The reaction O-H* + Ta(NtBu)(NEt2)3 → O-Ta(NtBu)(NEt2)2* + HNEt2 (first ligand exchange) on hydroxyl-covered α-Al2O3(0001) surface bearing 15.3 bridging OH groups nm⁻² (surface cell area 1.37 nm²) was studied in r2SCAN+rVV10, where its r(Ta-O), bond formed, in the product geometry equals 2.26 Å.